## the reaction cyclo[C(CH3)CH2CH2CHCH]* → MeCpH* + H* on Ru(0001), MeCpH: 1-methylcyclopentadiene
r²SCAN+rVV10//rev-vdW-DF2 results
remark: the same calculation in rev-vdW-DF2 missed its lab check
activation energy from the adsorbed reactant: 0.39 eV

## CHCC(ads) → CCC(ads) + H(ads) on Si-terminated TaSi2(10-12)
rev-vdW-DF2 results
remark: this method missed its lab check; the surface itself rearranges
activation energy from the adsorbed reactant: 1.25 eV

## surface reaction C2H4* → CH2CH* + H* on the Ni-terminated δ-Ni2Si(100) surface (axes b < a < c)
optB88-vdW//rev-vdW-DF2 results
remark: the same calculation in rev-vdW-DF2 missed its lab check
activation energy from the adsorbed reactant: 1.02 eV
saddle-point energy with respect to the gaseous reactant: -0.30 eV

## the reaction TiCpCl2* → TiCl2* + (Cp)* on Al-terminated γ-TiAl(110)
optB88-vdW//rev-vdW-DF2 results
remark: the same calculation in rev-vdW-DF2 missed its lab check
activation energy from the adsorbed reactant: 1.35 eV

## Cl abstraction from adsorbed cyclo[CH(SiCl)CHCHCHCH] giving adsorbed cyclo[CH(Si)CHCHCHCH] and adsorbed Cl on Si-terminated C54-TiSi2(111)
r²SCAN+rVV10//rev-vdW-DF2 results
remark: the same calculation in rev-vdW-DF2 missed its lab check
activation energy from the adsorbed reactant: 0.78 eV

## the reaction CH2NH* → CH2* + NH* on Mo(321)
r²SCAN+rVV10//rev-vdW-DF2 results
remark: the same calculation in rev-vdW-DF2 missed its lab check
activation energy from the adsorbed reactant: 0.68 eV
saddle-point energy with respect to the gaseous reactant: -2.28 eV

## the reaction Mo(CO)2* → Mo(CO)* + CO* on Si-terminated hexagonal MoSi2(10-11)
r²SCAN+rVV10//rev-vdW-DF2 results
remark: the same calculation in rev-vdW-DF2 missed its lab check; the surface itself rearranges; only an estimate, as no saddle converged
activation energy from the adsorbed reactant: 0.83 eV

## HCHO* dissociation to CH2* + O* over the Ru/Si-terminated CsCl-type RuSi(110) slab
rev-vdW-DF2 results
remark: this method missed its lab check
activation energy from the adsorbed reactant: 0.90 eV
saddle-point energy with respect to the gaseous reactant: -0.07 eV

## surface reaction CH2CHCHCO_ads → CHCHCHCO_ads + H_ads on single-crystal Rh(111)
optB88-vdW//rev-vdW-DF2 results
remark: the same calculation in rev-vdW-DF2 missed its lab check
activation energy from the adsorbed reactant: 0.69 eV
saddle-point energy with respect to the gaseous reactant: -2.18 eV

## elementary step CH2CC* + * → CHCC* + H* on θ-CuAl2(001) with Al termination
r²SCAN+rVV10//rev-vdW-DF2 results
remark: the same calculation in rev-vdW-DF2 missed its lab check; the surface itself rearranges
activation energy from the adsorbed reactant: 1.59 eV

## reaction Ti(N(CH3)2)2(HCl)(NH)Cl* → Ti(N(CH3)2)2(NH)Cl* + HCl* on N/Ti-terminated TiN(100)
RPBE//rev-vdW-DF2 results
remark: freeing the products takes more than this barrier; only an estimate, as no saddle converged; a reactant or product has no intact minimum; the top lies below the separated reactants or products
activation energy from the adsorbed reactant: -0.11 eV

## the reaction Ta(N(CH3)2)4* → Ta(N(CH3)2)3* + N(CH3)2* on N-terminated ε-TaN(10-11)
rev-vdW-DF2 results
remark: this method missed its lab check
activation energy from the adsorbed reactant: 0.03 eV

## surface dissociation step CCHN* + * → CHC* + N* on Al/Ni-terminated NiAl(110)
RPBE//rev-vdW-DF2 results
activation energy from the adsorbed reactant: 1.33 eV

## surface reaction AlH2Cl_ads → AlHCl_ads + H_ads on single-crystal Ir(111)
RPBE//rev-vdW-DF2 results
remark: a bond is so stretched that an adsorbate may be little more than its pieces
activation energy from the adsorbed reactant: 0.17 eV

## surface reaction CH2NH2(a) → CH2(a) + NH2(a) over Si-terminated PtSi(011) (axes b < a < c)
RPBE//rev-vdW-DF2 results
activation energy from the adsorbed reactant: 0.74 eV

## the reaction CH3CH(CH3)NCHC* → CH3C(CH3)NCHC* + H* on Si-terminated NiSi2(111)
optB88-vdW//rev-vdW-DF2 results
remark: the same calculation in rev-vdW-DF2 missed its lab check
activation energy from the adsorbed reactant: 1.34 eV

## reaction Ta(CH3NCH2)(N(CH3)2)4* → Ta(N(CH3)2)4* + CH3NCH2* on Al-terminated Al3Ta(110)
rev-vdW-DF2 results
remark: this method missed its lab check
activation energy from the adsorbed reactant: 1.01 eV

## reaction iPr-dad* → 2 CH3CH(CH3)NCH* on Si-terminated CoSi2(111), iPr-dad: 1,4-diisopropyl-1,4-diazabutadiene
rev-vdW-DF2 results
remark: this method missed its lab check
activation energy from the adsorbed reactant: 0.94 eV
saddle-point energy with respect to the gaseous reactant: -1.60 eV

## reaction CH3CH2CHC* → CH3CHCHC* + H* on Si-terminated ZrSi2(021) (axes c < a < b)
rev-vdW-DF2 results
remark: this method missed its lab check
activation energy from the adsorbed reactant: 0.89 eV

## SiICH2CHCH2* → SiCH2CHCH2* + I* step on the Si-terminated IrSi(011) slab (axes b < a < c)
optB88-vdW//rev-vdW-DF2 results
remark: the same calculation in rev-vdW-DF2 missed its lab check
activation energy from the adsorbed reactant: 0.52 eV

## surface dissociation step AlHF* + * → AlH* + F* on Al/Ir-terminated IrAl(110)
RPBE//rev-vdW-DF2 results
remark: a bond is so stretched that an adsorbate may be little more than its pieces
activation energy from the adsorbed reactant: 1.71 eV

## elementary step *AlH(N(CH3)3) → *AlH + *N(CH3)3 on the (111) surface of nickel
rev-vdW-DF2 results
remark: this method missed its lab check; only an estimate, as no saddle converged; further bonds break past the saddle
activation energy from the adsorbed reactant: 1.23 eV

## surface reaction NH2NH_ads → NHNH_ads + H_ads on single-crystal W(110)
optB88-vdW//rev-vdW-DF2 results
remark: the same calculation in rev-vdW-DF2 missed its lab check
activation energy from the adsorbed reactant: 1.08 eV

## decomposition of adsorbed Ru(cyclo[CCHCHCHCH]) to an adsorbed ruthenium atom and adsorbed cyclo[CCHCHCHCH] on the aluminum-terminated (100) surface of RuAl
RPBE//rev-vdW-DF2 results
remark: DFT didn't follow the whole path
activation energy from the adsorbed reactant: 1.25 eV